Simulation summary

cubic Ir (Fm-3m, No. 225), randomly placed Mo atoms on Ir sites, defect-to-lattice-site ratio 12.0:100 | r²SCAN on PBEsol geometries | approximate Ir share of the projected DOS at the Fermi level 88 % | approximate Mo share of the projected DOS at the Fermi level 12 %
cubic NiAl (Pm-3m, No. 221), randomly placed S atoms on Al sites, 2.8 defects per 100 lattice sites, i.e. 6% of the Al sublattice | r²SCAN on PBEsol geometries | approximate Ni share of the projected DOS at the Fermi level 90 % | approximate Al share of the projected DOS at the Fermi level 8 % | approximate S share of the projected DOS at the Fermi level 2 %
W (Im-3m), randomly placed Re atoms on W sites, 6.0 per 100 lattice sites | r²SCAN on PBEsol geometries | approximate W share of the projected DOS at the Fermi level 92 % | approximate Re share of the projected DOS at the Fermi level 8 %
Rh (Fm-3m), randomly placed Ar atoms on Rh sites, 2.9 per 100 lattice sites | r²SCAN on PBEsol geometries | approximate Rh share of the projected DOS at the Fermi level 100 % | approximate Ar share of the projected DOS at the Fermi level 0.0 %
hexagonal Ru (P6$_{3}$/mmc, No. 194), randomly placed F atoms on Ru sites, defect-to-lattice-site ratio 3.1:100 | r²SCAN on PBEsol geometries (remark: many defects may have changed form on relaxing) | approximate Ru share of the projected DOS at the Fermi level 99 % | approximate F share of the projected DOS at the Fermi level 1 %
Al3Sc (Pm-3m), randomly placed P atoms on Al sites, 2.9 per 100 lattice sites, or 4% of the Al sites | r²SCAN on PBEsol geometries | approximate Sc share of the projected DOS at the Fermi level 66 % | approximate Al share of the projected DOS at the Fermi level 31 % | approximate P share of the projected DOS at the Fermi level 3 %
tetragonal CuAl$_{2}$ (I4/mcm, No. 140), randomly placed Ta atoms on Al sites, 11.9 defects per 100 lattice sites, i.e. 18% of the Al sublattice | r²SCAN on PBEsol geometries | approximate Cu share of the projected DOS at the Fermi level 33 % | approximate Al share of the projected DOS at the Fermi level 17 % | approximate Ta share of the projected DOS at the Fermi level 49 %
orthorhombic ZrSi$_{2}$ (Cmcm, No. 63), randomly placed C atoms on Si sites, 5.9 defects per 100 lattice sites, i.e. 9% of the Si sublattice | r²SCAN on PBEsol geometries | approximate Zr share of the projected DOS at the Fermi level 65 % | approximate Si share of the projected DOS at the Fermi level 29 % | approximate C share of the projected DOS at the Fermi level 6 %
cubic Ta (Im-3m, No. 229), randomly placed Br atoms on Ta sites, defect-to-lattice-site ratio 6.0:100 | r²SCAN on PBEsol geometries | approximate Ta share of the projected DOS at the Fermi level 99 % | approximate Br share of the projected DOS at the Fermi level 1 %
orthorhombic NiSi (Pnma, No. 62), randomly placed Zn atoms on Si sites, 12.0 defects per 100 lattice sites, i.e. 24% of the Si sublattice | r²SCAN on PBEsol geometries (remark: a cell changed shape, which a film might not allow) | approximate Ni share of the projected DOS at the Fermi level 84 % | approximate Si share of the projected DOS at the Fermi level 11 % | approximate Zn share of the projected DOS at the Fermi level 5 %
cubic RuSi (Pm-3m, No. 221), randomly placed Cl atoms on Si sites, 6.1 defects per 100 lattice sites, i.e. 12% of the Si sublattice | r²SCAN on PBEsol geometries | approximate Si share of the projected DOS at the Fermi level 9 % | approximate Ru share of the projected DOS at the Fermi level 84 % | approximate Cl share of the projected DOS at the Fermi level 7 %